Calculated properties

- Ca₆MoO₈ (space group I4/mmm), (001) slab, terminated by Ca₂MoO₄ over O, from the bulk band edges: HSE06 electron affinity χ 1.29 eV